Task: estimate the optB86b-vdW on r²SCAN geometries result for vacancy-assisted Mo migration in titanium disilicide (TiSi2) [Cmcm] (substituting for Ti, with an Ti vacancy partner, cell setting a < c < b) (remark: the same calculation in r2SCAN missed its lab check).
Answer: activation energy of diffusion at a fixed vacancy concentration 4.94 eV

Q: What does RPBE on r²SCAN geometries give for vacancy-assisted Cr migration in zirconium disilicide (ZrSi2) [Cmcm] (substitutional on the Zr site, bound to V_Zr, lattice parameters c < a < b) (remark: the same calculation in r2SCAN missed its lab check; may not be converged with the cell's size; an upper bound)?
A: The activation energy of diffusion at a fixed vacancy concentration is 3.73 eV.

Task: estimate the r2SCAN result for Be migration by the vacancy mechanism in VN [P-6m2] (on V's site, paired with a vacancy of V) (remark: this method missed its lab check; a structure wasn't relaxed in its final electronic state).
Answer: activation energy of diffusion at a fixed vacancy concentration 1.44 eV

Q: What does PBEsol on r²SCAN geometries give for Pd migration by the vacancy mechanism in CoSi2 [Fm-3m] (starting from Pd on Si's site and a vacancy of Si, whose lowest pair has Pd moved to Co's site) (remark: the same calculation in r2SCAN missed its lab check; a structure wasn't relaxed in its final electronic state; an upper bound)?
A: The activation energy of diffusion at a fixed vacancy concentration is 0.93 eV.

Task: estimate the r2SCAN result for vacancy-assisted Ge migration in RuTi [Pm-3m] (substituting for Ru, as a complex with a vacant Ru site) (remark: this method missed its lab check; an upper bound).
Answer: activation energy of diffusion at a fixed vacancy concentration 4.07 eV

Task: estimate the PBEsol on r²SCAN geometries result for vacancy-assisted Sn migration in niobium carbide (NbC) [Fm-3m] (substituting for C, as a complex with a vacant C site) (remark: the same calculation in r2SCAN missed its lab check; the ideal crystal is unstable in this method).
Answer: activation energy of diffusion at a fixed vacancy concentration 2.82 eV

Task: estimate the r2SCAN result for vacancy-assisted In migration in OsAl [Pm-3m] (substituting for Al, as a complex with a vacant Al site) (remark: this method missed its lab check; an upper bound).
Answer: activation energy of diffusion at a fixed vacancy concentration 3.77 eV

Q: What does RPBE on r²SCAN geometries give for Mg migration by the vacancy mechanism in IrAl [Pm-3m] (on Ir's site, paired with a vacancy of Ir) (remark: the same calculation in r2SCAN missed its lab check; an upper bound)?
A: The activation energy of diffusion at a fixed vacancy concentration is 4.37 eV.

Q: What does PBEsol on r²SCAN geometries give for vacancy-assisted Zr migration in iridium monosilicide (IrSi) [Pnma] (Ir sublattice, paired with V_Ir, lattice parameters b < a < c) (remark: the same calculation in r2SCAN missed its lab check; may not be converged with the cell's size)?
A: The activation energy of diffusion at a fixed vacancy concentration is 2.25 eV.

Task: estimate the RPBE on r²SCAN geometries result for vacancy-assisted Nb migration in tantalum diboride (TaB2) [P6/mmm] (substituting for Ta, as a complex with a vacant Ta site) (remark: the same calculation in r2SCAN missed its lab check).
Answer: activation energy of diffusion at a fixed vacancy concentration 5.93 eV

Task: estimate the optB86b-vdW on r²SCAN geometries result for vacancy-assisted Sb migration in niobium trialuminide (NbAl3) [I4/mmm] (substituting for Al, as a complex with a vacant Al site) (remark: the same calculation in r2SCAN missed its lab check).
Answer: activation energy of diffusion at a fixed vacancy concentration 0.27 eV

Q: What does PBEsol on r²SCAN geometries give for vacancy-assisted Rh migration in iridium oxide (IrO2) [P4_2/mnm] (substituting for Ir, as a complex with a vacant Ir site) (remark: the same calculation in r2SCAN missed its lab check)?
A: The activation energy of diffusion at a fixed vacancy concentration is 4.50 eV.

Q: What does optB86b-vdW on r²SCAN geometries give for Li migration by the vacancy mechanism in NbB2 [P6/mmm] (on Nb's site, paired with a vacancy of Nb) (remark: the same calculation in r2SCAN missed its lab check)?
A: The activation energy of diffusion at a fixed vacancy concentration is 5.82 eV.

Task: estimate the optB86b-vdW on r²SCAN geometries result for vacancy-assisted Sb migration in ditantalum nitride (Ta2N) [P-31m] (substituting for Ta, as a complex with a vacant Ta site) (remark: the same calculation in r2SCAN missed its lab check).
Answer: activation energy of diffusion at a fixed vacancy concentration 2.81 eV

Q: What does RPBE on r²SCAN geometries give for vacancy-assisted Sb migration in titanium silicon carbide (Ti3SiC2) [P6_3/mmc] (substituting for Si, as a complex with a vacant Si site) (remark: the same calculation in r2SCAN missed its lab check)?
A: The activation energy of diffusion at a fixed vacancy concentration is 0.62 eV.